Computed values

NiAs-type AlP (P6$_3$/mmc), +1% equibiaxial strain in (0001) / DFT (LDA) (remark: doubtful) / density of states within about 0.2 eV of the Fermi level: 0.151 states/eV per atom / energy relative to the unstrained cell: 2.214 meV/atom